Computed values

Q: What does hybrid DFT (HSE06) give for Er incorporated on the C sublattice in beta-silicon carbide (remark: a less sure level; a charge may not be stable; not checked against measurements; 4f levels left out)?
A: The (4+/3+) level relative to the valence band maximum is 0.27 eV and the (4+/3+) level's depth below the conduction band minimum is 1.96 eV.

Q: What does PBE0-D3(BJ)/SMD//B3LYP-D4 give for Si–Cl bond cleavage in SiCl(OH)2-Cl by HF in aqueous solution (3 extra explicit H2O, [etchant] = 1 M, associative pathway) (remark: this method missed its lab check)?
A: The G(reactant complex) − G(separated reactants) at 25 °C is 11.2 kJ mol⁻¹, the free energy of activation from the separated reactants to the first transition state at 25 °C (Si–F bond formation with 2 hydrogen transfers) is 47.0 kJ mol⁻¹, the ΔG(INT) vs. separated reactants (adduct, 25 °C) is -1.2 kJ mol⁻¹, the Gibbs free energy of TS2 (Si–Cl bond cleavage) relative to the separated reactants at 25 °C is 1.6 kJ mol⁻¹ and the Gibbs energy ΔG of the post-reactive complex relative to the reactants at infinite separation (25 °C) is -37.4 kJ mol⁻¹.

Task: estimate the rev-vdW-DF2//r2SCAN+rVV10 result for the reaction NH2* + H* → NH3(g) (recombinative desorption) at two neighbouring top atoms (Ga-NH2 and Ga-H) on otherwise H-covered GaN(0001), with one In atom in the nearest like top site that isn't bonded to the site (H on three top atoms in four, 1.05 nm² cell) (remark: r2SCAN+rVV10 missed its lab check on barriers).
Answer: activation energy barrier (Ea) 1.16 eV, reverse barrier from the adsorbed products 0.46 eV and maximum uphill energy along the full pathway through desorption, from any state to any later one 2.34 eV

Task: estimate the scalar-relativistic CCSD(T) result for the C + O system (two neutral atoms in free space) (lowest state found, E(AB) − E(A) − E(B)) (remark: not checked against measurements).
Answer: pair potential V(r) at r = 0.6 Å 63.53 eV, pair potential V(r) at r = 0.7 Å 24.43 eV, pair potential V(r) at r = 0.8 Å 4.407 eV, pair potential V(r) at r = 0.9 Å -5.346 eV and pair potential V(r) at r = 1 Å -9.598 eV

Task: estimate the rev-vdW-DF2//r2SCAN+rVV10 result for the reaction O-Zr(C5H5)(NMe2)2* + H2O → O-Zr(C5H5)(NMe2)(OH)* + HNMe2 (co-reactant's ligand exchange; following O-H* + ZrCp(NMe2)3 → O-Zr(C5H5)(NMe2)2* + HNMe2; the grafted Zr is bonded to one O of the surface) on α-cristobalite SiO2(101) with 4.9 single silanols per nm² (1.63 nm² cell) (remark: r2SCAN+rVV10 missed its lab check on barriers; a barrierless path may exist).
Answer: activation barrier from the adsorbed state 0.32 eV, relative energy of the transition state (zero = separated reactants) -0.33 eV, reverse barrier from the adsorbed products 0.51 eV and maximum uphill energy along the full pathway through desorption, from any state to any later one 0.32 eV

Task: estimate the hybrid DFT (HSE06) result for a near-interface Ge dangling-bond defect in Al2O3/Ge(001) (three Ge neighbors) after substitution of N for the undercoordinated atom (0.3 Å deep in Ge, interface 1, top Al2O3/Ge(001) interface) (remark: one site in one model; shallow levels aren't counted).
Answer: equilibrium charge state at EF = E_VBM of Ge 0.00 e and defect charge state with the Fermi level at the Ge conduction band edge -1 e

Task: estimate the transition-state theory on optB88-vdW//r2SCAN+rVV10 result for the reaction Mo(CO)6 → Mo(CO)5* + CO* at a full inhibitor layer of pyridine (bound by pyridine → C5H4N* + ½ H2; 4.7 per nm²), less one molecule per cell, on clean (110) facet of W (1.48 nm² periodic slab, gas held at 10 Pa) (remark: not checked against measurements; from a constrained structure, not a true saddle; other bonds change too; the inhibitors move aside, over an unknown barrier; the top may be a constrained point on the way into the layer; with estimated vibrations).
Answer: Arrhenius activation energy referenced to the adsorbed state at 250 °C 0.41 eV, log10(k/s⁻¹) from the adsorbed state at 250 °C 6.1, log10 of the backward rate constant (s⁻¹) at 250 °C -3.6 and log10 of the probability of reaction per gas-surface collision at 250 °C -3.6

Q: What does optB88-vdW//rev-vdW-DF2 give for a layer of adsorbed CO on silicon-terminated NbSi2 (10-12) (slab cell with a surface area of 1.53 nm²) (remark: not checked against measurements)?
A: The E_ads per adsorbate at 0.7 nm⁻² (average, negative = bound) is -1.37 eV, the E_ads per adsorbate at 2.0 nm⁻² (average, negative = bound) is -1.32 eV, the E_ads per adsorbate at 3.9 nm⁻² (average, negative = bound) is -1.29 eV, the E_ads per adsorbate at 5.9 nm⁻² (average, negative = bound) is -1.23 eV, the E_ads per adsorbate at 6.5 nm⁻² (average, negative = bound) is -1.15 eV and the E_ads per adsorbate at 7.8 nm⁻² (average, negative = bound) is -1.04 eV.

Task: estimate the PBEsol ΔSCF on r2SCAN+rVV10 geometries result for a Mo atom (bonded to 2 O and 2 Cl, and to 2 O of the surface) of intact adsorbed MoO2Cl2 on a-HfO2 (6.7 OH/nm²) (θ = 0.84 nm⁻²) (remark: its lab check passed, but had no case like this; one small patch, and a learned potential made the glass; its calibration, in a metal, may not carry over; less sure, as electrons probably drifted into a level that the hole pulls down; functionals disagree widely; less sure for a transition metal in a compound).
Answer: Mo 3d5/2 binding energy (referenced to the vacuum level of the adsorbate-free surface, calibrated to one measured line) 236.78 eV

Q: What does LAK give for orthorhombic YCoGe2 (Cmcm, orthorhombic) (structure optimized with r2SCAN, axes chosen so that b > a > c)?
A: The specific Sharvin conductance, (111) plane is 0.643 ×10¹⁵ S/m².

Task: estimate the ωB97M(2) with measured sublimation enthalpies result for the reaction MoO2Br2(g) + 3/2 N2H4(g) → Mo(s) + 3/2 N2(g) + 2 HBr(g) + 2 H2O(g) (remark: the same calculation in ωB97M-V missed its lab check).
Answer: ΔrH(298 K) -1.41 eV

Q: What does rev-vdW-DF2 give for a 180°-twisted heterobilayer of PtS2 atop HfS2 with the stacking sequence AbC AcB (sites labeled bottom to top, uppercase for anions and lowercase for cations, strained to the same lattice parameter) (remark: not checked against measurements)?
A: The electrostatic potential jump from the vacuum below to the vacuum above is -58.1 mV, the interlayer shear mode (SM) frequency for rigid layers is 16.2 1/cm and the out-of-plane rigid-layer mode frequency is 31.9 1/cm.